Computed values

At the transition-state theory on rev-vdW-DF2//r2SCAN+rVV10 level, the reaction O-[C5H13O2Si]* + RuCp2 → O-Ru(C5H5)* + [C5H13O2Si]C5H5 (RuCp2 = bis(cyclopentadienyl)ruthenium) at a full inhibitor layer of trimethoxy(propyl)silane (bound by Si(nPr)(OMe)3 + H* → SiC5H13O2* + CH4O; 2.8 per nm²) on amorphous SiO2 with 4.1 OH per nm² (1.45 nm² cell, gas at 10 Pa) (remark: not checked against measurements; from a constrained structure, not a true saddle; one patch of a glass that a learned potential made; the slab has a lower form; with estimated vibrations) shows an Arrhenius activation energy referenced to the adsorbed state at 250 °C of 5.25 eV, a log10 of the rate constant from the adsorbed state in s⁻¹ at 250 °C of -39.0 and a log10 γ (γ = reaction probability per collision) at 250 °C of -51.7. According to transition-state theory on rev-vdW-DF2//r2SCAN+rVV10, the reaction [C4H10O3Si]H* + Ru(EtCp)2 → [C4H10O3Si]Ru(EtCp)* + EtCpH (Ru(EtCp)2 = bis(ethylcyclopentadienyl)ruthenium) at a full inhibitor layer of butyltrihydroxysilane (bound by Si(nBu)(OH)3 + NH2* → SiC4H11O3* + NH3; 3.4 per nm²) on amorphous Si3N4 with 4.3 NH2 and 4.3 NH per nm² (1.16 nm² cell, gas at 10 Pa) (remark: not checked against measurements; its edge-sharing tetrahedra may be unusually reactive; one patch of a glass that a learned potential made; the slab has a lower form; with estimated vibrations) has an Arrhenius activation energy referenced to the adsorbed state at 250 °C of 3.00 eV, a log10 of the rate constant from the adsorbed state in s⁻¹ at 250 °C of -16.0, a log10 of the reverse rate constant in s⁻¹ at 250 °C of 6.6, an E_a for desorption of the gaseous product (Arrhenius, 250 °C) of 0.69 eV, a log10(k_des/s⁻¹) of the gaseous product at 250 °C of 9.3 and a log10 γ (γ = reaction probability per collision) at 250 °C of -27.0. At the transition-state theory on optB88-vdW//r2SCAN+rVV10 level, the reaction O-H* + Mo(MeCp)(CO)2(NO) → O-Mo(CO)2(NO)* + MeCpH (Mo(MeCp)(CO)2(NO) = dicarbonyl(methylcyclopentadienyl)(nitrosyl)molybdenum) at a full inhibitor layer of (dimethylamino)trimethylsilane (bound by SiMe3(NMe2) + H* → SiC3H9* + C2H7N; 2.7 per nm²) on amorphous Al2O3 with 7.2 OH per nm² (1.11 nm² cell, gas at 10 Pa) (remark: not checked against measurements; from a constrained structure, not a true saddle; one patch of a glass that a learned potential made; the slab has a lower form; with estimated vibrations) shows an Arrhenius activation energy referenced to the adsorbed state at 250 °C of 2.34 eV, a log10 of the rate constant from the adsorbed state in s⁻¹ at 250 °C of -10.8, a log10 of the reverse rate constant in s⁻¹ at 250 °C of 12.5 and a log10 γ (γ = reaction probability per collision) at 250 °C of -20.7. According to transition-state theory on r2SCAN+rVV10, the reaction HfI4 → HfI3* + I* at a full inhibitor layer of acetic acid (bound by AcOH → C2H3O2* + ½ H2; 7.6 per nm²), less one molecule per cell, on bare (0001) face of ruthenium (at a gas pressure of 10 Pa, in a 1.57 nm² simulation cell) (remark: not checked against measurements; from a constrained structure, not a true saddle; the top may be a constrained point on the way into the layer; with estimated vibrations) has an Arrhenius activation energy referenced to the adsorbed state at 250 °C of 0.46 eV, a log10 of the first-order pre-exponential factor for reaction of the adsorbed species in s⁻¹ at 250 °C of 13.4, a log10 of the rate constant from the adsorbed state in s⁻¹ at 250 °C of 8.9, a log10 of the reverse rate constant in s⁻¹ at 250 °C of -8.3 and a log10 γ (γ = reaction probability per collision) at 250 °C of -5.5. According to transition-state theory on rev-vdW-DF2//r2SCAN+rVV10, the reaction AlHMe2 → C2H6Al* + H* (by C-H scission, on the surface's metal atoms; AlHMe2 = hydridodimethylaluminium) on clean TiN (100) facet (at a gas pressure of 10 Pa, in a 1.16 nm² simulation cell) (remark: this method missed its lab check on sticking probabilities) has an Arrhenius activation energy referenced to the adsorbed state at 250 °C of 1.70 eV, a log10 of the rate constant from the adsorbed state in s⁻¹ at 250 °C of -3.9, a log10 of the reverse rate constant in s⁻¹ at 250 °C of 7.4 and a log10 γ (γ = reaction probability per collision) at 250 °C of -2.7. According to transition-state theory on optB88-vdW//r2SCAN+rVV10, the reaction Hf(OtBu)4 → C16H35HfO4* + H* (by C-H scission; Hf(OtBu)4 = tetrakis(tert-butoxo)hafnium) at a full inhibitor layer of (dimethylamino)trimethylsilane (bound by SiMe3(NMe2) → SiC5H14N* + ½ H2; 2.0 per nm²), less one molecule per cell, on bare (110) face of tungsten (at a gas pressure of 10 Pa, in a 1.48 nm² simulation cell) (remark: not checked against measurements; with estimated vibrations) has an Arrhenius activation energy referenced to the adsorbed state at 250 °C of 0.51 eV, a log10 of the rate constant from the adsorbed state in s⁻¹ at 250 °C of 4.8, a log10 of the reverse rate constant in s⁻¹ at 250 °C of 5.0 and a log10 γ (γ = reaction probability per collision) at 250 °C of -1.4. According to transition-state theory on rev-vdW-DF2//r2SCAN+rVV10, the reaction O-H* + Hf(NMe2)4 → O-Hf(NMe2)3* + HNMe2 (Hf(NMe2)4 = tetrakis(dimethylamido)hafnium) at a full inhibitor layer of pyrrole (bound by pyrrole + OH* → C4H4N* + H2O; 3.3 per nm²), less one molecule per cell, on non-crystalline HfO2 with 6.7 surface OH groups per square nanometer (at a gas pressure of 10 Pa, in a 1.19 nm² simulation cell) (remark: not checked against measurements; from a constrained structure, not a true saddle; one patch of a glass that a learned potential made; the top may be a constrained point on the way into the layer; with estimated vibrations) has an Arrhenius activation energy referenced to the adsorbed state at 250 °C of 0.31 eV, a log10 of the rate constant from the adsorbed state in s⁻¹ at 250 °C of 4.5, a log10 of the reverse rate constant in s⁻¹ at 250 °C of 0.4 and a log10 γ (γ = reaction probability per collision) at 250 °C of -6.9. At the transition-state theory on rev-vdW-DF2//r2SCAN+rVV10 level, the reaction Hf(NMe2)4 → C8H23HfN4* + H* (by C-H scission; Hf(NMe2)4 = tetrakis(dimethylamido)hafnium) at a full inhibitor layer of acetic acid (bound by AcOH → C2H3O* + O* + ½ H2; 3.9 per nm²) on bare Mo(110) (1.54 nm² cell, gas at 10 Pa) (remark: not checked against measurements; with estimated vibrations) shows an Arrhenius activation energy referenced to the adsorbed state at 250 °C of 0.84 eV, a log10 of the rate constant from the adsorbed state in s⁻¹ at 250 °C of 1.0 and a log10 γ (γ = reaction probability per collision) at 250 °C of -11.8.